Crystal, Space group, Theory, Remark, Result
monoclinic CuGeTeO6, #5, r²SCAN, -, largest atomic moment 0.73 μB; magnetisation 0.00 T; lead of parallel spins over the best other order -12 meV per magnetic atom
tetragonal NiRh2Pt2, #139, r²SCAN, -, largest atomic moment 0.96 μB; magnetisation 0.16 T; size of the spin polarisation at Fermi level 23 %; lead of parallel spins over the best other order 9 meV per magnetic atom
rhombohedral Ba2Nd2Bi3, #166, r2SCAN+rVV10, 4f moments left out; the magnetic order is undecided, largest atomic moment 0.06 μB; magnetisation 0.04 T; size of the spin polarisation at Fermi level 39 %
triclinic Mg4Fe8(SO4)7(SeO4)F8, #1, r2SCAN+U, -, largest atomic moment 3.50 μB; magnetisation 0.00 T; lead of parallel spins over the best other order -6 meV per magnetic atom
GdSc22NbTe12Se24, Pm, r2SCAN+rVV10, -, largest atomic moment 6.96 μB; magnetisation 0.00 T; lead of parallel spins over the best other order -5 meV per magnetic atom
triclinic Ca8Al3, #2, r²SCAN, the magnetic order is undecided, largest atomic moment 0.11 μB; magnetisation 0.02 T; size of the spin polarisation at Fermi level 35 %
tetragonal Co4Ni16OsPt19, #82, r²SCAN, -, largest atomic moment 2.25 μB; magnetisation 0.70 T; size of the spin polarisation at Fermi level 53 %; lead of parallel spins over the best other order 46 meV per magnetic atom
orthorhombic CrB, #62, r²SCAN, -, largest atomic moment 1.10 μB; magnetisation 0.00 T; size of the spin polarisation at Fermi level 0.00 %; lead of parallel spins over the best other order -21 meV per magnetic atom
tetragonal TiNiRh2, #123, r²SCAN, the magnetic order is undecided, largest atomic moment 0.28 μB; magnetisation 0.00 T; size of the spin polarisation at Fermi level 0.00 %; lead of parallel spins over the best other order -1 meV per magnetic atom
triclinic KCu3Ni3Ga(P2O7)4, #1, r2SCAN+U, -, largest atomic moment 1.73 μB; magnetisation 0.02 T; lead of parallel spins over the best other order -6.3 meV per magnetic atom
tetragonal Li3Mn4O8, #96, r2SCAN+U, -, largest atomic moment 3.30 μB; magnetisation 0.00 T
trigonal LiGe10MoTe8Se4, #156, r2SCAN+rVV10, -, largest atomic moment 2.10 μB; magnetisation 0.06 T; lead of parallel spins over the best other order 2 meV per magnetic atom
K2TiCl4, Pbam, r2SCAN+U, -, largest atomic moment 1.57 μB; magnetisation 0.00 T; lead of parallel spins over the best other order -1 meV per magnetic atom
tetragonal Sr2TaVO6, #87, r2SCAN+U, -, largest atomic moment 1.47 μB; magnetisation 0.00 T; lead of parallel spins over the best other order -32 meV per magnetic atom
hexagonal LiV2Al2C, #194, r2SCAN+rVV10, the magnetic order is undecided, largest atomic moment 0.12 μB; magnetisation 0.08 T; size of the spin polarisation at Fermi level 3 %; lead of parallel spins over the best other order 4 meV per magnetic atom
monoclinic La4FeIr5, #12, r²SCAN, -, largest atomic moment 3.02 μB; magnetisation 0.00 T; size of the spin polarisation at Fermi level 0.00 %; lead of parallel spins over the best other order -13 meV per magnetic atom